crystal	symmetry	theory	photon energy at which the direct absorption coefficient reaches 1 μm⁻¹ [eV]	theoretical offset of the absorption onset above the band gap [eV]	photon energy at which the direct absorption coefficient reaches 10 μm⁻¹ [eV]	direct-transition absorption coefficient α(589 nm) [per μm]	ideal solar conversion efficiency of a 0.5 micron thick PV cell without phonon-assisted absorption [%]
F4O2Zn2	Cm	r2SCAN+rVV10 shifted to the HSE06 gap	4.77	0.21	5.13	0.00	0.0
C10H2F4	P21/c	r2SCAN+rVV10 shifted to the HSE06 gap	3.98	0.26	4.04	0.00	0.0
Cl5CuGeRb2	Cmc2_1	r2SCAN+rVV10 shifted to the HSE06 gap	3.60	0.74	4.90	0.00	0.9
BaCa3Se4	P4/mmm	r2SCAN+rVV10 shifted to the HSE06 gap	3.07	0.27	3.89	0.00	4.7